{"formula": "wurtzite AlN co-doped with B (8.33% of cation sites) and La (8.33% of cation sites)", "case": "zero stress, one Al40B4La4N48 special quasirandom structure (SQS)", "xc": "HSE06 hybrid DFT", "static dielectric tensor component ε_11 = ε_22 at constant strain (3 ∥ c)": 10.19, "static relative permittivity ε_r along c at constant strain": 11.30}
{"formula": "α-Ga2O3", "sg": "R-3c", "case": "point defect Pb_{Ga}", "xc": "HSE06 hybrid DFT", "nearest-neighbour Pb–O distance, charge state +1 [Å]": 2.04, "Pb displacement from the ideal lattice site, charge state +1 [Å]": 0.08, "nearest-neighbour Pb–O distance, charge state -1 [Å]": 2.23, "Pb displacement from the ideal lattice site, charge state -1 [Å]": 0.41}